Relaxed structures from a DFT study of these cases, among others:
- the reaction InI2* + F* + HI(g) → InI3* + HF(g) at a top In atom (originally bonded to 3 O and 3 F) on fluorinated bixbyite In2O3(111), with 3.4 F per nm²
- the reaction InI3* → In vacancy + InI3(g) at a top In atom (originally bonded to 3 O and 3 F) on fluorinated bixbyite In2O3(111), with 3.4 F per nm²
- the reaction In* + 3 F* → In vacancy + InF3(g) at a top In atom (originally bonded to 3 O and 3 F) on fluorinated bixbyite In2O3(111), with 3.4 F per nm²
- the reaction In* + 3 F* + 3 HI(g) → In vacancy + InI3(g) + 3 HF(g) at a top In atom (originally bonded to 3 O and 3 F) on fluorinated bixbyite In2O3(111), with 3.4 F per nm²
- gaseous InI3
- the reaction InI2* + F* + SiI4(g) → InI3* + SiFI3(g) at a top In atom (originally bonded to 3 O and 3 F) on fluorinated bixbyite In2O3(111), with 3.4 F per nm²
- the reaction In* + 3 F* + 3 SiI4(g) → In vacancy + InI3(g) + 3 SiFI3(g) at a top In atom (originally bonded to 3 O and 3 F) on fluorinated bixbyite In2O3(111), with 3.4 F per nm²
- a top In atom (originally bonded to 3 O and 3 F) carrying 2 I (the surface has 2 F fewer) on fluorinated bixbyite In2O3(111), with 3.4 F per nm²

They can include metastable forms and reference structures, such as a clean host or a free molecule. Learned potentials proposed many of the starting structures, and made any amorphous part.

A slab (F9I3In48O66), relaxed in r2SCAN+rVV10 with the first 43 atoms held:
126
Lattice="14.3236 0 0 -7.1618 12.4046 0 0 0 27.5" pbc="T T F"
F 4.151 0.143 6.001
F 12.12 3.526 6
F 5.206 8.733 6
F -0.077 6.39 6.285
F 1.662 9.144 6.285
F -1.592 9.274 6.285
O 3.451 6.006 6.653
O -3.689 6.41 6.653
O 0.23 12.391 6.653
O 8.844 3.03 6.839
O 5.36 3.228 6.839
O 7.274 6.145 6.839
O 10.521 0.148 6.889
O 2.026 3.216 6.889
O 8.93 9.039 6.889
In -1.907 5.341 7.19
In 3.485 8.084 7.189
In -1.586 11.382 7.19
In 3.672 1.929 7.34
In 7.034 1.99 7.258
In 10.812 2.217 7.339
In 9.079 5.097 7.258
In 5.366 5.315 7.258
In 6.993 8.256 7.339
In -0.003 8.269 7.433
In 1.715 5.209 7.535
In -3.512 8.311 7.535
In 1.789 11.287 7.535
In 0.351 2.24 7.654
In -5.401 10.977 7.653
In 5.042 11.591 7.654
O 1.878 0.639 7.798
O 12.827 1.309 7.797
O 6.772 10.455 7.797
O -0.246 4.362 8.107
O 3.502 10.012 8.106
O -3.265 10.432 8.107
O 5.278 0.785 8.201
O 11.001 4.179 8.202
O 5.2 7.438 8.201
O -1.668 7.31 8.318
O 1.661 7.307 8.317
O -0.001 10.191 8.318
O 7.31 2.245 9.321
O 5.448 4.948 9.321
O 8.72 5.209 9.321
O 10.566 1.835 9.543
O 3.465 2.334 9.543
O 7.447 8.233 9.542
O 1.936 4.872 9.7
O -3.914 8.288 9.701
O 1.97 11.647 9.7
O 0.287 2.008 9.849
O -5.569 11.148 9.849
O 5.275 11.65 9.849
In 2.044 0.872 10.193
In 5.41 1.291 10.204
In 12.542 1.335 10.194
In 10.496 4.04 10.204
In 5.572 7.07 10.204
In 6.892 10.195 10.193
In 0.005 4.13 10.318
In 7.159 4.134 10.347
In -3.591 10.332 10.318
In 3.579 10.345 10.318
In 8.753 1.202 10.448
In 3.824 4.22 10.448
In 8.902 6.98 10.449
In 1.782 6.921 10.465
In -2.063 7.398 10.465
In 0.273 10.488 10.465
O -0.301 6.237 10.768
O 1.907 9.027 10.768
O -1.614 9.544 10.768
O -1.932 3.371 10.952
O 5.204 9.047 10.951
O -3.28 12.389 10.951
O 6.86 0.046 11.11
O 10.849 5.919 11.11
O 3.769 6.438 11.11
O 5.597 3.052 11.361
O 8.877 3.322 11.361
O 7.003 6.028 11.361
O 9.096 0.835 12.445
O 12.672 0.941 12.4
O 1.638 0.957 12.399
O 3.334 4.106 12.445
O 9.047 7.461 12.446
O 7.169 10.504 12.399
O 0.267 3.919 12.506
O -3.904 10.211 12.505
O 3.63 10.677 12.506
O 1.483 6.978 12.785
O -1.863 7.628 12.785
O 0.372 10.201 12.785
In -0.346 6.035 12.95
In 2.104 9.089 12.95
In -1.767 9.683 12.95
In -1.761 3.095 13.112
In 5.358 9.332 13.112
In -3.604 12.38 13.112
In 7.304 0.016 13.306
In 14.321 -0.001 13.284
In 3.521 6.068 13.306
In 10.654 6.318 13.306
In 8.919 2.966 13.443
In 5.268 3.195 13.442
In 7.292 6.242 13.442
In 10.746 0.198 13.494
In 1.957 2.997 13.494
In 8.775 9.209 13.493
O -2.014 5.083 13.749
O 3.763 8.12 13.749
O -1.757 11.605 13.749
O 7.042 2.119 13.865
O 8.963 5.04 13.865
O 5.474 5.243 13.866
O 3.732 1.882 13.985
O 10.824 2.292 13.985
O 6.922 8.229 13.985
F 2.292 4.877 14.66
F -4.088 7.979 14.66
F 1.789 11.951 14.66
I -0.017 2.27 15.445
I -5.191 11.282 15.445
I 5.201 11.257 15.444
